Calculated properties

[rev-vdW-DF2] chd adsorbed on Rh(111) precovered with 9.9 F per nm², 1.01 nm² cell, chd: 1,3-cyclohexadiene: shortest C-Rh distance (adsorbate C, surface Rh) = 2.15 Å, shortest H-Rh distance (adsorbate H, surface Rh) = 1.78 Å, r_max(C–C), adsorbate-internal bonds = 1.52 Å, adsorbate C–H bond length = 1.22 Å